Calculated properties

Crystal; Case; Method; ¹⁷O A-tensor eigenvalue of smallest magnitude [MHz]; Intermediate-magnitude principal value of the ¹⁷O hyperfine tensor [MHz]; Principal component of A(¹⁷O) with the largest absolute value [MHz]; Core correction A1c to the ¹⁷O Fermi-contact hyperfine coupling [MHz]
rutile titanium(IV) oxide; pair made of oxygen-site fluorine and titanium-site aluminum (FO–AlTi), charge -1, spin 1/2, about C1 symmetry, nucleus: O with 3 Ti at 1.88 to 2.03 Å, 2.03 Å from the atom with the most spin, mean of 2 alike; HSE06; 0.70; 7.82; 9.27; -1.11